Computed values

With DFT-PBEsol, we obtain for orthorhombic strontium lanthanum copper sulfide SrLaCuS$_3$ in Cmcm, #63 a CBM effective mass of 0.83 m_e.
Calculations on monoclinic AgNCS in P2$_1$/m, #11 with vdW-DF2 yield a CBM effective mass of 0.76 m_e.
With DFT-HSE06, we obtain for Na2LiRhH6 in Fm-3m a CBM effective mass of 0.66 m_e.
With DFT (LDA), we obtain for a sheet of bulk Janus 2H-MoSSe (1 ML) a CBM effective mass of 0.50 m_e.